V4O9 [C2/c] by r²SCAN+U → shear modulus G 29 GPa, Young's modulus of elasticity 72 GPa
CdBe3Se4 [P2_1] by r²SCAN+rVV10 → shear modulus G 40 GPa, Young's modulus of elasticity 101 GPa
half-Heusler HfIrBi [F-43m] by r2SCAN → shear modulus G 63 GPa, Young's modulus of elasticity 165 GPa
ZrTa2 [I4/mmm] by r2SCAN → shear modulus G 51 GPa, Young's modulus of elasticity 136 GPa
YGeTe3 [C2/m] by r2SCAN → shear modulus G 9 GPa, Young's modulus of elasticity 23 GPa
Li2Ni4O5 [P-3m1] by r²SCAN+U+rVV10 → shear modulus G 101 GPa, Young's modulus of elasticity 253 GPa
Li2Zr3N4 [P3m1] by r2SCAN → shear modulus G 106 GPa, Young's modulus of elasticity 251 GPa
B4As4S7 [P-1] by r²SCAN+rVV10 → shear modulus G 19 GPa, Young's modulus of elasticity 47 GPa
AlTiTe3Cl [Pm] by r²SCAN+D4 → shear modulus G 10 GPa, Young's modulus of elasticity 24 GPa
KNi4Sc16Ge4Te16 [P-6m2] by r²SCAN+rVV10 → shear modulus G 18 GPa, Young's modulus of elasticity 46 GPa
Hf5In3N3 [R3m] by r2SCAN → shear modulus G 85 GPa, Young's modulus of elasticity 214 GPa
Al35NbN36 [P3m1] by r2SCAN → shear modulus G 126 GPa, Young's modulus of elasticity 314 GPa
HfCu4Al8 [I4/mmm] by r2SCAN → shear modulus G 68 GPa, Young's modulus of elasticity 172 GPa
YSc2PbN [P4/mmm] by r2SCAN → shear modulus G 65 GPa, Young's modulus of elasticity 161 GPa
Cr3Te4 [I-43m] by r2SCAN → shear modulus G 26 GPa, Young's modulus of elasticity 66 GPa
Tm2Rh3Ge5 [C2/c] by r2SCAN → shear modulus G 25 GPa, Young's modulus of elasticity 72 GPa
Ir13Al12Si16 [Pm-3m] by PBEsol → shear modulus G 69 GPa, Young's modulus of elasticity 183 GPa
BeZrTe [Cmcm] by r²SCAN+rVV10 → shear modulus G 40 GPa, Young's modulus of elasticity 96 GPa
TaSiAs [P4/nmm] by r²SCAN+rVV10 → shear modulus G 112 GPa, Young's modulus of elasticity 278 GPa
LaCuGeN [P4/nmm] by r2SCAN → shear modulus G 64 GPa, Young's modulus of elasticity 163 GPa
CuGeO3 (copper germanate) [P-1] by r²SCAN+U+rVV10 → shear modulus G 47 GPa, Young's modulus of elasticity 122 GPa
Cs2PbW3O12 [R32] by r2SCAN → shear modulus G 51 GPa, Young's modulus of elasticity 128 GPa
TiNb3O4 [I4/mmm] by r2SCAN → shear modulus G 152 GPa, Young's modulus of elasticity 379 GPa
layered LiCrO2 [R-3m] by r2SCAN → shear modulus G 87 GPa, Young's modulus of elasticity 215 GPa
SnGe2O6 [P42/mnm] by r²SCAN+U → shear modulus G 126 GPa, Young's modulus of elasticity 320 GPa
InSi18As6 [P1] by r2SCAN → shear modulus G 39 GPa, Young's modulus of elasticity 99 GPa
BaSc8Sn2Te8 [Cmcm] by r2SCAN → shear modulus G 31 GPa, Young's modulus of elasticity 77 GPa
Rb2Ir2PtGe3 [Cmcm] by r2SCAN → shear modulus G 24 GPa, Young's modulus of elasticity 61 GPa
HfZn [Pm-3m] by r2SCAN → shear modulus G 55 GPa, Young's modulus of elasticity 143 GPa
NaCaAlGeO5 [P2_1] by r2SCAN → shear modulus G 46 GPa, Young's modulus of elasticity 120 GPa
NaLi2Ni2O4 [C2/m] by r2SCAN → shear modulus G 44 GPa, Young's modulus of elasticity 110 GPa
KMnW2O8 [P-1] by r²SCAN+U → shear modulus G 17 GPa, Young's modulus of elasticity 45 GPa